Calculated properties

- splitting of surface-bound SiCl$_{2}$I$_{2}$ into surface-bound SiClI$_{2}$ and one chlorine adatom on the nickel/silicon-terminated (010) face of NiSi (b the shortest axis, c the longest): RPBE//rev-vdW-DF2 (remark: the path may rise further; only an estimate, as no saddle converged) transition-state energy relative to the gas-phase reactant 0.56 eV
- amorphous 2:1:2 indium-gallium-zinc oxide, O atom (of a hydroxyl; neighbours Zn at 2.03 Å (which has 4 O), In at 2.08 Å (5 O); H at 0.973 Å; 0.97 Å from the defect) at an O vacancy holding two H (charge +2; as one H on metal and a hydroxyl; the missing O was bonded to 2 In and 1 Zn; nearest metals In at 1.8 Å, Zn at 2.5 Å, Zn at 2.7 Å, In at 2.8 Å and Zn at 3.2 Å): HSE06 on r²SCAN geometries (remark: such values missed their lab check; a learned potential made the glass; the structure isn't a minimum in HSE06; includes a lasting rearrangement of the glass; the sign means little, as η is near 1) nuclear quadrupole coupling constant C_Q of ¹⁷O 6.57 MHz, quadrupolar asymmetry parameter η$_{Q}$ 0.85
- RhF6 adsorbed on Al/Rh-terminated RhAl(110) precovered with 3.0 CH3CH(CH2)CH3 per nm², 1.01 nm² cell: r²SCAN+rVV10//rev-vdW-DF2 (remark: the same calculation in rev-vdW-DF2 missed its lab check on clean surfaces; it may split as it lands) chemisorption or physisorption energy (negative if bound) -7.98 eV
- O diffusion along the Rh(111)/β-Si$_{3}$N$_{4}$(0001) coincidence interface, 25:3 heterointerface supercell, azimuthal angle 30°, misfit strain of 2% and 2% accommodated in Si$_{3}$N$_{4}$: DFT-PBEsol (remark: the same calculation in r2SCAN missed its lab check; an idealized interface; metastable, as the host can rebuild around the defect) migration activation energy E$_{m}$ of the O interstitial along [$\bar{1}$01] 1.40 eV, migration activation energy E$_{m}$ of the O interstitial along [1$\bar{2}$1] 1.40 eV
- α-cristobalite SiO$_{2}$(101) surface with 4.9 single silanol groups per nm², band of the B-O stretch of O bonded to B and Si (mixed with the symmetric B-O stretch of OH bonded to B; one mode per cell) at the reacting site before the step B-O-H* + Hf(NMe2)4 → B-O-Hf(NMe2)3* + HNMe2 (earlier: BCl3 binds at O-H and loses Cl as HCl, then H2O replaces the grafted group's Cl with OH, releasing HCl (twice)), 1.6 nm² per periodic cell: DFT-PBEsol (remark: not checked against measurements) integrated IR absorption intensity per cell, polarised along the surface normal 200 km/mol
- oxygen vacancy (V_O) close to the interface between amorphous HfO$_{2}$ and amorphous SiO$_{2}$ (model 2), 5.3 Å into the amorphous SiO2 from interface 1, total charge 0, reaction: Si-Si + H2 → Si-H + H-Si: RPBE + transition-state theory with a kT/h prefactor (remark: one path at one site in one model; not checked against measurements) order of magnitude, log10(k/s⁻¹), of the forward rate with zero-point vibrational energy correction at 125 °C -10.2, order of magnitude, log10(k/s⁻¹), of the forward rate with zero-point vibrational energy correction at 400 °C -0.5, zero-point-corrected log10 of the reverse reaction rate in s⁻¹ at 125 °C -18.9, zero-point-corrected log10 of the reverse reaction rate in s⁻¹ at 400 °C -5.7
- rutile-based superlattice of TiO$_{2}$ and ZrO$_{2}$ layered parallel to the (101) plane, repeated bilayer of 1 and 3 cation planes, free of stress, Pc, expressed in the ideal rutile basis: DFT (LDA) (remark: not checked against measurements; the cell is polar, so this may be a frozen ferroelectric's response; undoped rutile TiO2 comes out much too soft) ionic polarization calculated from formal charges 7.6 μC cm⁻²
- cubic Al$_{3}$Lu (space group Pm$\bar{3}$m), V$_{Lu}$-N$_{i}$: DFT (r2SCAN) defect relaxation volume (216-site supercell) -6.3 Å³, d$_{min}$(defect–Al) 1.97 Å, distance from the N defect atom to the center of the vacant site 1.95 Å, Bader charge on the N point-defect atom -2.70 e
- amorphous In-Zn-O with In:Zn = 1:5, Zn atom (bonded to 4 O; 3.56 Å from the defect) at interstitial H (charge +1; as a hydroxyl; nearest metals Zn at 2.4 Å, Zn at 2.5 Å, Zn at 2.5 Å, Zn at 2.6 Å and In at 2.7 Å): LAK on r²SCAN geometries (remark: such values missed their lab check; a learned potential made the glass) ⁶⁷Zn quadrupolar coupling constant C_Q 13.9 MHz
- R3m phase of InGaZnO$_{4}$ with silicon impurities occupying 4% of the gallium lattice sites (4.9×10²⁰ per cm³), non-SOC calculation, crystal with distinct Ga and Zn layers, ordered array of charge-neutral dopants, undoped lattice constants from r2SCAN: DFT (r2SCAN) (remark: not checked against measurements) Fermi level position above the CBM 0.788 eV
- surface step H$_{2}$* → 2 H* over the Si-terminated (112) facet of the tetragonal polymorph of WSi$_{2}$ carrying 9.6 Cl per nm², slab cell with a surface area of 1.24 nm²: r²SCAN+rVV10//rev-vdW-DF2 (remark: the same calculation in rev-vdW-DF2 missed its lab check on clean surfaces' barriers; the surface itself rearranges; the layer rearranges into a lower form than its reference; the barrier may be far too high, as the path may not begin at the reactant's lowest pose; the saddle has no imaginary mode on a rigid slab; counts from the reactant's rearranged layer; the search may have missed a lower arrangement of the layer; may include a further rebuilding of the surface; DFT didn't follow the whole path) reverse activation barrier from the separately adsorbed products 0.94 eV
- amorphous 5:1:6 indium-gallium-zinc oxide, O atom (bonded to 2 In and 2 Zn; 3.05 Å from the defect) at interstitial H (charge -1; as a hydroxyl; nearest metals In at 2.6 Å, In at 2.6 Å, In at 2.6 Å, Ga at 2.7 Å and Zn at 2.9 Å): DFT (r2SCAN) (remark: such values missed their lab check; a learned potential made the glass; it may ionize in a larger cell; metals trap two of the electrons, and in HSE06 such forms are almost never as stable as charge +1; includes a lasting rearrangement of the glass) nuclear quadrupole coupling constant C_Q of ¹⁷O 2.79 MHz, quadrupolar asymmetry parameter η$_{Q}$ 0.84
- Cl on O's site in amorphous InGaZnO4, at an O site originally bonded to Ga at 1.86 Å, Zn at 1.97 Å, In at 2.21 Å, Fermi level at the conduction band minimum, against ½Cl2 and ½O2: DD-PBE0 (remark: a learned potential made the glass; not checked against measurements; one site in one model; includes a lasting rearrangement of the glass) E^f (q = +1) 2.33 eV
- the reaction CH3N(CH3)CH2CH2NCH3* → CH3N(CH3)CH2CHNCH3* + H* on Al-terminated Ni2Al3(10-11): r²SCAN+rVV10//rev-vdW-DF2 (remark: the same calculation in rev-vdW-DF2 missed its lab check) transition-state energy relative to the adsorbed reactant 1.51 eV
- orthorhombic GeAsSe (space group Pnna), B$_{Se}$: r²SCAN+rVV10 Q$_{Bader}$(B), q = +1 -0.05 e
- GaAs (gallium arsenide), V$_{Ga}$-Te$_{As}$, charge 0, spin 1, about C3v symmetry, nucleus: Te with 3 Ga at 2.64 Å, part of the defect, 3.68 Å from the atom with the most spin: DD-PBE0 on HSE06 geometries (remark: the ground state is unsure; probably depends on the cell's size) atomic spin population (Voronoi partitioning) 0.018 electrons
- the gas-phase protolysis WH2Cp2 + CH3CH2OH → WH2(CH3CH2O)Cp + CpH: transition-state theory with Eckart tunneling on PBE0-D3(BJ)//ωB97X-D3(BJ) (remark: the same calculation in ωB97M-V missed its lab check on rates; part of the path wasn't followed, so the barrier may be higher) log10 k$_{HPL}$ at 100 °C (k in cm³/molecule/s) -34.3, log10 k$_{HPL}$ at 200 °C (k in cm³/molecule/s) -30.3, log10 k$_{HPL}$ at 300 °C (k in cm³/molecule/s) -27.6, log10 k$_{HPL}$ at 400 °C (k in cm³/molecule/s) -25.8
- gas-phase dissociative ionization e⁻ + Mo(C2Me2)(CO)5 → Mo(CO)5⁺ + MeC≡CMe + 2 e⁻, C2Me2: 2-butyne: r²SCAN-D4//ωB97X-D3(BJ) (remark: not checked against measurements) thermodynamic threshold (T = 0 K) 9.62 eV
- Si-doped layered hexagonal Al$_{0.75}$Sc$_{0.25}$N with charge-compensating cation vacancies (Si on 6.25%, vacancies on 2.08% of cation sites), layers held flat, epitaxially strained to the (0001) plane of the wurtzite phase at 0% biaxial strain, single Al$_{32}$Sc$_{12}$Si$_{3}$N$_{48}$ SQS: r²SCAN+rVV10 N effective coordination number 3.4, d$_{mean}$(N), bond length 1.869 Å
- the reactant complex of the gas-phase ligand exchange PtF6 + In(CH3)3 → Pt(CH3)F5 + In(CH3)2F, triplet: ωB97X-D3(BJ) platinum–fluorine distance for the bond that the reaction cleaves 2.06 Å, MBO(Pt–F) for the bond broken during the reaction 0.37, indium–carbon distance for the bond that the reaction cleaves 2.57 Å, MBO(In–C) for the bond broken during the reaction 0.42, separation of the platinum and carbon atoms between which the reaction forms a bond 4.37 Å, Mayer bond order of the new Pt–C bond made by the reaction 0.00
- (Fe_MoV_Se) pair in suspended monolayer 2H-MoSe$_{2}$: dielectric-dependent range-separated hybrid r²SCAN (remark: such values missed their lab check) donor level (+/0) above E$_{v}$ 0.64 eV, donor level (+/0) below E$_{c}$ 1.80 eV, position of the +1/0 defect transition level relative to E$_{vac}$ -5.35 eV, acceptor level (0/−) above E$_{v}$ 1.54 eV, acceptor level (0/−) below E$_{c}$ 0.89 eV, position of the 0/-1 defect transition level relative to E$_{vac}$ -4.44 eV
- phosphorus substituted for aluminum at the coincidence-site-lattice (CSL) interface of RuAl(110) and Ti(0001), areal solute density 1/1.26 nm⁻², commensurate 10:18 surface cells, θ = 5.3°, ε(Ti) = -2.2%, -4.2%: RPBE (remark: the same calculation in r2SCAN missed its lab check; an idealized interface, with no sites tried inside the Ti; the conductor would break within itself first) effect of solute on work of separation, per solute atom, Rice-Wang (positive = cohesion-enhancing, negative = embrittling), Ti-side fracture surface carrying the solute 1.25 eV
- gaseous Mg(CF3)Cl, name: chloro(trifluoromethyl)magnesium: binary-encounter-Bethe (BEB) theory on G0W0 levels//ωB97X-D3(BJ) (remark: not checked against measurements) total electron impact ionisation cross-section at 12 eV 0.0512 Å², total electron impact ionisation cross-section at 15 eV 1.04 Å², total electron impact ionisation cross-section at 20 eV 3.15 Å², total electron impact ionisation cross-section at 30 eV 6.58 Å², total electron impact ionisation cross-section at 50 eV 9.69 Å², total electron impact ionisation cross-section at 70 eV 10.6 Å²
- COOH* on Mo(321) at an acac precoverage of 1.8 nm⁻², 1.67 nm² cell, acac: acetylacetonate: rev-vdW-DF2 (remark: this method missed its lab check on clean surfaces; the layer has a lower arrangement that the search missed; the clean surface's cell may differ in width) change in adsorption energy relative to the clean surface (positive = weaker binding) -0.06 eV
- Zr atom occupying an W site in amorphous W$_{36}$Si$_{14}$N$_{50}$, average over sites: RPBE on r²SCAN geometries (remark: not checked against measurements; a learned potential made the glass; only 2 sites gave a value; sites were chosen for an easy hop of the host's atom) E$_{bind}$ to an adjacent W vacancy (> 0 for attraction) 0.42 eV, excess activation energy of vacancy-mediated hopping over W's own (hop barrier difference less vacancy binding) -0.91 eV
- cubic ordered AlSb$_{0.125}$As$_{0.875}$ (space group F$\bar{4}$3m), C$_{i}$, ordered alloy: hybrid DFT (HSE06) r$_{min}$(C–As), charge state q = +1 1.84 Å, r$_{min}$(C–As), charge state q = 0 1.85 Å, r$_{min}$(C–As), charge state q = -1 1.93 Å, r$_{min}$(C–Al), charge state q = -2 1.93 Å
- polar Pca2₁ ZrO$_{2}$ containing Ca on 6.25% of cation sites together with compensating O-site vacancies on 3.12% of O sites, (001) layer under equibiaxial strain of +2%, one Zr$_{30}$Ca$_{2}$O$_{62}$ special quasi-random cell, domain-wall-free switching with interchange of spacer and polar sublayers: DFT (r2SCAN) (remark: the same calculation in r2SCAN+rVV10 missed its lab check; the polar phase is strongly distorted; real films switch at far lower fields) homogeneous-switching coercive field from the path's steepest slope, forward 3.6 MV/cm, backward-switching intrinsic E$_{c}$, from the steepest gradient of the energy–polarization path 1.4 MV/cm
- Si$_{3}$N$_{4}$(0001) (β phase, NH$_{2}$: 6.0 nm⁻², NH: 6.0 nm⁻²), C atom (in C5H4F3O2, which has no bond to the surface; bonded to H and 2 C) of reacted trifluoroacetylacetone (enol) (split into C5H4F3O2 (with no bond to the surface) and H (on N)), coverage = 0.67/nm2: r²SCAN on r²SCAN+rVV10 geometries (remark: other products may be lower) ground-state QTAIM charge of C 0.06 e, Bader charge of C with the core hole (hole charge included) -1.23 e, number of electrons gained by the adsorbate on core-hole formation from Bader analysis, which overestimates the charge transfer 0.08
- β-gallium oxide (space group C2/m), Li$_{i}$-Fe$_{Ga}$, S = 5/2 center of charge +1 and roughly C1 symmetry, on the Ga site coordinated by 6 O at 2.00 Å on average: hybrid DFT (HSE06) total spin-up minus spin-down population of the Fe atoms 4.32 electrons, total spin-up minus spin-down population of the Ga atoms 0.03 electrons, total spin-up minus spin-down population of the Li atoms 0.01 electrons, total spin-up minus spin-down population of the O atoms 0.64 electrons
- tetragonal Ta$_{2}$Si (ditantalum silicide) (space group I4/mcm), unsupported 1.16-nm-thick nanosheet with (110) faces, made, 11 atomic planes, Ta termination top and bottom, bulk-truncated d$_{12}$(Ta–Si) = 0.75 Å, 300 K, I ∥ [001]: DFT (r2SCAN) (remark: not checked against measurements) Sharvin conductance per width G$_{Sh}$/W at a Fermi-level offset of -0.2 eV 9.23 G₀/nm, Sharvin conductance per width G$_{Sh}$/W at a Fermi-level offset of -0.1 eV 9.90 G₀/nm, Sharvin conductance per width G$_{Sh}$/W at a Fermi-level offset of +0.1 eV 9.73 G₀/nm, Sharvin conductance per width G$_{Sh}$/W at a Fermi-level offset of +0.2 eV 9.51 G₀/nm
- monoclinic hafnium oxide, Lu$_{Hf}$-C$_{O}$, charge +2, spin 1/2, on the O site with 3 Hf at a mean 2.08 Å, about C1 symmetry, nucleus: O with 1 C at 1.41 Å and 3 Hf at 2.22 to 2.53 Å, 1.41 Å from the atom with the most spin: hybrid DFT (HSE06) principal component of A(¹⁷O) with the smallest absolute value 3.50 MHz, ¹⁷O HFC principal value A$_{ii}$ (second largest in magnitude) 6.31 MHz, ¹⁷O principal hyperfine coupling constant (largest in magnitude) -38.0 MHz, core correction A$_{1c}$ to the ¹⁷O Fermi-contact hyperfine coupling 10.3 MHz
- reaction N2* → 2 N* on Si-terminated NbSi2(10-12) precovered with 5.9 N per nm², slab cell with a surface area of 1.53 nm²: RPBE//rev-vdW-DF2 (remark: the surface itself rearranges; the layer rearranges into a lower form than its reference; counts from the reactant's rearranged layer) reverse activation barrier from the separately adsorbed products 1.79 eV